Calculated properties

Task: estimate the r2SCAN with spin-orbit coupling result for tetragonal CuHg2AlTe4 [I-4, tetragonal] (temperature: 300, doping: 20).
Answer: peak thermoelectric power factor (PF) for electrons at 300 K with a constant relaxation time of 10 fs 0.8 μW/(cm K²), doping-optimised n-type power factor along the most favourable axis at 300 K for a 10 fs scattering time 0.8 μW/(cm K²), p-type conductivity mass at 300 K and a doping level of 10²⁰ cm⁻³ 0.55 m_0, peak thermoelectric power factor (PF) for holes at 300 K with a constant relaxation time of 10 fs 5.2 μW/(cm K²) and peak thermoelectric power factor (PF) for holes along the most favourable axis at 300 K with a constant relaxation time of 10 fs 5.2 μW/(cm K²)